Calculated properties

According to ωB97M(2)//PBE0-D3(BJ), the gas-phase reaction SeClI → SeCl + I (remark: spin-orbit coupling is treated only roughly) has a BDE at 298 K of 155.9 kJ/mol.

According to ωB97M-V//PBE0-D3(BJ), the gas-phase reaction ZnEt2(NMe3) → ZnEt2 + NMe3 (remark: not checked against measurements) has a BDE at 298 K of 42.3 kJ/mol, a free energy change ΔG for the reaction at 298 K, 1 bar of -5 kJ/mol, a free energy change ΔG for the reaction at 500 K, 1 bar of -40 kJ/mol and a free energy change ΔG for the reaction at 700 K, 1 bar of -74 kJ/mol.

According to ωB97M(2)//PBE0-D3(BJ), the gas-phase reaction BH2Me → BH2 + Me (remark: not checked against measurements) has a BDE at 298 K of 446.3 kJ/mol.

At the r2SCAN-D4//PBE0-D3(BJ) level, the gas-phase reaction BBr3(NMe3) → BBr3 + NMe3 (remark: this method missed its lab check) shows a BDE at 298 K of 124.5 kJ/mol.

According to ωB97M(2)//PBE0-D3(BJ), the gas-phase reaction RuF5 → RuF4 + F (remark: not checked against measurements) has a BDE at 298 K of 257.2 kJ/mol.

According to CCSD(T)//PBE0-D3(BJ), the gas-phase reaction SiCl3(NCO) → SiCl3 + NCO (remark: not checked against measurements) has a BDE at 298 K of 493.8 kJ/mol.

According to PBE0-D3(BJ), the gas-phase reaction FeI → Fe + I (remark: a ground state's spin is unsure) has a BDE at 298 K of 224.8 kJ/mol and a molar reaction entropy Δ_rS_m at 298 K and 1 bar of 93 J/(mol K).

At the CCSD(T)//PBE0-D3(BJ) level, the gas-phase reaction CuCp(C2H4) → CuCp + C2H4 shows a BDE at 298 K of 192.0 kJ/mol.

According to ωB97M(2)//PBE0-D3(BJ), the gas-phase reaction SnMe → Sn + Me (remark: spin-orbit coupling is treated only roughly) has a BDE at 298 K of 210.3 kJ/mol.

At the ωB97M-V//PBE0-D3(BJ) level, the gas-phase reaction Mo(NtBu)2F2 → Mo(NtBu)2F + F shows a BDE at 298 K of 521.7 kJ/mol, a free energy change ΔG for the reaction at 298 K, 1 bar of 475 kJ/mol, a free energy change ΔG for the reaction at 500 K, 1 bar of 444 kJ/mol and a free energy change ΔG for the reaction at 700 K, 1 bar of 412 kJ/mol.

At the ωB97M-V//PBE0-D3(BJ) level, the gas-phase reaction NbCl2 → NbCl + Cl (remark: not checked against measurements) shows a BDE at 298 K of 489.4 kJ/mol, a free energy change ΔG for the reaction at 298 K, 1 bar of 454 kJ/mol, a free energy change ΔG for the reaction at 500 K, 1 bar of 429 kJ/mol and a free energy change ΔG for the reaction at 700 K, 1 bar of 403 kJ/mol.

At the ωB97M-V//PBE0-D3(BJ) level, the gas-phase reaction In(nPr)Cl2 → InCl2 + nPr (remark: not checked against measurements) shows a BDE at 298 K of 253.2 kJ/mol, a free energy change ΔG for the reaction at 298 K, 1 bar of 199 kJ/mol, a free energy change ΔG for the reaction at 500 K, 1 bar of 160 kJ/mol and a free energy change ΔG for the reaction at 700 K, 1 bar of 122 kJ/mol.

At the PBE0-D3(BJ) level, the gas-phase reaction W(C6H6)(CO)3 → W(CO)3 + C6H6 (remark: not checked against measurements) shows a BDE at 298 K of 317.2 kJ/mol and a molar reaction entropy Δ_rS_m at 298 K and 1 bar of 167 J/(mol K).

At the r2SCAN-D4//PBE0-D3(BJ) level, the gas-phase reaction GaMe2(StBu) → GaMe2 + StBu (remark: not checked against measurements) shows a BDE at 298 K of 341.1 kJ/mol.

According to ωB97M-V//PBE0-D3(BJ), the gas-phase reaction Ge(iBu)Cl3 → GeCl3 + iBu has a BDE at 298 K of 321.2 kJ/mol, a free energy change ΔG for the reaction at 298 K, 1 bar of 263 kJ/mol, a free energy change ΔG for the reaction at 500 K, 1 bar of 222 kJ/mol and a free energy change ΔG for the reaction at 700 K, 1 bar of 180 kJ/mol.

At the CCSD(T)//PBE0-D3(BJ) level, the gas-phase reaction LuCl3 → LuCl2 + Cl (remark: not checked against measurements) shows a BDE at 298 K of 496.9 kJ/mol.

According to ωB97M-V//PBE0-D3(BJ), the gas-phase reaction LaCl3(AsH3) → LaCl3 + AsH3 (remark: not checked against measurements) has a BDE at 298 K of 53.7 kJ/mol, a free energy change ΔG for the reaction at 298 K, 1 bar of 13 kJ/mol, a free energy change ΔG for the reaction at 500 K, 1 bar of -16 kJ/mol and a free energy change ΔG for the reaction at 700 K, 1 bar of -46 kJ/mol.

According to CCSD(T)//PBE0-D3(BJ), the gas-phase reaction PtF5 → PtF4 + F (remark: not checked against measurements; spin-orbit coupling is treated only roughly; the program warned about an electronic state) has a BDE at 298 K of 152.2 kJ/mol.

At the CCSD(T)//PBE0-D3(BJ) level, the gas-phase reaction ZrCl3Br → ZrCl3 + Br (remark: not checked against measurements) shows a BDE at 298 K of 407.3 kJ/mol.

At the ωB97M(2)//PBE0-D3(BJ) level, the gas-phase reaction Ta(SiH3)F4 → Ta(SiH3)F3 + F shows a BDE at 298 K of 578.9 kJ/mol.

At the ωB97M-V//PBE0-D3(BJ) level, the gas-phase reaction SnH3(NMe2) → SnH2(NMe2) + H shows a BDE at 298 K of 297.3 kJ/mol, a free energy change ΔG for the reaction at 298 K, 1 bar of 263 kJ/mol, a free energy change ΔG for the reaction at 500 K, 1 bar of 238 kJ/mol and a free energy change ΔG for the reaction at 700 K, 1 bar of 213 kJ/mol.

At the PBE0-D3(BJ) level, the gas-phase reaction LaCl2Br → LaCl2 + Br (remark: not checked against measurements) shows a BDE at 298 K of 449.9 kJ/mol and a molar reaction entropy Δ_rS_m at 298 K and 1 bar of 121 J/(mol K).

At the ωB97M(2)//PBE0-D3(BJ) level, the gas-phase reaction SnF2Cl2 → SnFCl2 + F shows a BDE at 298 K of 454.4 kJ/mol.

At the ωB97M(2)//PBE0-D3(BJ) level, the gas-phase reaction Si(NMe2)3(SMe) → Si(NMe2)3 + SMe (remark: not checked against measurements) shows a BDE at 298 K of 382.7 kJ/mol.

At the ωB97M(2)//PBE0-D3(BJ) level, the gas-phase reaction SiMe3(OiPr) → SiMe3 + OiPr (remark: not checked against measurements) shows a BDE at 298 K of 502.5 kJ/mol.

At the ωB97M(2)//PBE0-D3(BJ) level, the gas-phase reaction Hf(OMe)4(py) → Hf(OMe)4 + pyridine (py: pyridine) (remark: not checked against measurements) shows a BDE at 298 K of 68.7 kJ/mol.

According to ωB97M(2)//PBE0-D3(BJ), the gas-phase reaction InH2(OH) → InH(OH) + H (remark: not checked against measurements) has a BDE at 298 K of 291.4 kJ/mol.

According to PBE0-D3(BJ), the gas-phase reaction GaHEt2 → GaHEt + Et (remark: not checked against measurements) has a BDE at 298 K of 281.4 kJ/mol and a molar reaction entropy Δ_rS_m at 298 K and 1 bar of 186 J/(mol K).

According to PBE0-D3(BJ), the gas-phase reaction CoCp(CO)(CNMe) → CoCp(CO) + CNMe (CNMe: methyl isocyanide) (remark: this method missed its lab check) has a BDE at 298 K of 132.6 kJ/mol and a molar reaction entropy Δ_rS_m at 298 K and 1 bar of 151 J/(mol K).

According to ωB97M(2)//PBE0-D3(BJ), the gas-phase reaction GaF3(NH3) → GaF3 + NH3 (remark: this method missed its lab check) has a BDE at 298 K of 151.8 kJ/mol.

According to PBE0-D3(BJ), the gas-phase reaction La(dmae)3 → La(dmae)2 + dmae (dmae: 2-dimethylaminoethoxo) (remark: not checked against measurements; the functionals disagree widely) has a BDE at 298 K of 486.3 kJ/mol and a molar reaction entropy Δ_rS_m at 298 K and 1 bar of 209 J/(mol K).

According to CCSD(T)//PBE0-D3(BJ), the gas-phase reaction Pt(CO)3(PMe3) → Pt(CO)2(PMe3) + CO (remark: not checked against measurements) has a BDE at 298 K of 57.9 kJ/mol.